compound  system  method  partial charge on W from IAO population analysis [e]  intrinsic atomic orbital charge on the picolinate ligand [e]  net IAO charge on the coordinated water molecule [e]  partial charge on the hydroxide ligand from intrinsic atomic orbital analysis [e]  average oxo ligand charge (IAO) [e]  highest IAO charge on any H atom [e]
[WO2(C6H4NO2)(OH)(H2O)](aq)  distorted octahedral, singlet, ligand bound by 1 carboxyl O and 1 ring N; ligand, in any protonation state: picolinate  ωB97M-V/SMD//B3LYP-D4 with no outer waters  2.03  -0.39  0.14  -0.38  -0.70  0.440